formula	system	method	remark	log10 k at 100 °C (high-pressure limit, k in cm³ molecule⁻¹ s⁻¹)	log10 k at 200 °C (high-pressure limit, k in cm³ molecule⁻¹ s⁻¹)	log10 k at 300 °C (high-pressure limit, k in cm³ molecule⁻¹ s⁻¹)	log10 k at 400 °C (high-pressure limit, k in cm³ molecule⁻¹ s⁻¹)
homogeneous gas reaction in which GeH2(CH3)2 and Al(CH3)3 swap ligands to yield GeH(CH3)3 and AlH(CH3)2	-	transition-state theory with Eckart tunneling on r²SCAN-D4//ωB97X-D3(BJ)	not checked against measurements	-27.2	-24.6	-22.9	-21.7
gas-phase ligand exchange Rh(EtCp)(chd) + Al(CH3)3 → Rh(CH3)(chd) + Al(EtCp)(CH3)2	chd: 1,3-cyclohexadiene	transition-state theory with Eckart tunneling on PBE0-D3(BJ)//ωB97X-D3(BJ)	not checked against measurements; in ωB97M-V at 300 °C it's limited by the products' separation, so only an upper bound	-33.7	-28.2	-24.6	-22.1
the gas-phase protolysis Rh(CH2CHCH2)(CO)2 + CH3CH2OH → Rh(CH3CH2O)(CO)2 + CH3CHCH2	-	transition-state theory with Eckart tunneling on r²SCAN-D4//ωB97X-D3(BJ)	the same calculation in ωB97M-V missed its lab check on rates	-19.3	-18.3	-17.7	-17.3
ReF6 + CH3CH(CH3)OH → Re(CH3CH(CH3)O)F5 + HF (protonolysis, gas phase)	-	transition-state theory with Eckart tunneling on PBE0-D3(BJ)//ωB97X-D3(BJ)	the same calculation in ωB97M-V missed its lab check on rates; strong spin-orbit coupling is left out	-20.0	-19.1	-18.4	-18.0